With r2SCAN meta-GGA, we obtain for CaIrH3 (Cmcm, no. 63) a density of 7.59 g/cm³, an energy above competing phases of 144 meV/atom, a cohesive energy of 3.74 eV/atom and a states at Fermi level of 0.20 per eV per atom.

With Boltzmann equation in PET-MAD, on a structure that the potential relaxed and DFT didn't, we obtain for La2S3 (Immm) (temperature: 300) a mean lattice thermal conductivity at 300 K by the Boltzmann equation in a learned potential of 5.46 W/(m K), a lattice thermal conductivity in its best direction at 300 K by the Boltzmann equation in a learned potential of 7.13 W/(m K), a lattice thermal conductivity in its worst direction at 300 K by the Boltzmann equation in a learned potential of 3.34 W/(m K), a ratio of the best direction's lattice thermal conductivity to the worst's at 300 K by the Boltzmann equation in a learned potential of 2.14, a mean lattice thermal conductivity with one isotope of each element at 300 K by the Boltzmann equation in a learned potential of 5.47 W/(m K) and a mean width of the phonons, as a share of their frequency, at 300 K by the Boltzmann equation in a learned potential of 1.84 %. In experiments on La2S3 (phase not stated), the thermal conductivity is 2.3 W/(m K) (293 K).

With r²SCAN+rVV10, we obtain for CaCu2SnGeTe4 (Cm) a lowest optical vibration of -7 cm⁻¹ and a highest vibration at Γ, with the longitudinal shift of 224 cm⁻¹.

With r2SCAN meta-GGA, we obtain for 6H-GaP an energy of formation of -0.5 eV per atom. In the lab, GaP (sphalerite, F-43m) shows a formation enthalpy of -24.9 kcal/mol (298 K, from cell with black phosphorus, emf).

With r2SCAN meta-GGA, we obtain for Co3Ti15N11 (P4/mmm, no. 123) (remark: the magnetic order is undecided) a net moment of 0.1 μB per atom.

With r2SCAN meta-GGA, we obtain for the (11-5) surface of Nb19Ge5 (P2/m, no. 10) a work function of 3.8 eV.

Calculations on LiGa6Si (R-3m, no. 166) with HSE06 hybrid DFT yield a calculated band gap of 0.5 eV.

With r²SCAN+rVV10, we obtain for Mg2PtCu (Fm-3m, no. 225) a volume of 15 Å³ per atom.